Calculated properties

G0W0@ωB97X-D3(BJ)//ωB97X-D3(BJ) run on gaseous Si(OMe)3(dmp), name: (3-dimethylaminopropyl)trimethoxysilane (remark: not checked against measurements) finished: IE of occupied level 24, numbered from the top with degenerate levels merged = 20.2 eV, IE of occupied level 25, numbered from the top with degenerate levels merged = 22.1 eV, IE of occupied level 26, numbered from the top with degenerate levels merged = 22.6 eV, IE of occupied level 27, numbered from the top with degenerate levels merged = 24.5 eV, IE of occupied level 28, numbered from the top with degenerate levels merged = 28.3 eV, IE of occupied level 29, numbered from the top with degenerate levels merged = 30.5 eV